Computed values

monoclinic C5H2F4N2 (space group P21/c)
functional: r2SCAN+rVV10
electron DOS effective mass: 7.2 m₀
electron effective density of states (Nc) at 300 K: 4.9e+20 per cm³
E_CB2 − E_CB1: 0.00 eV
effective hole mass: 19 m₀
DOS effective mass m*_DOS (holes): 20 m₀
NV (300 K): 2.3e+21 per cm³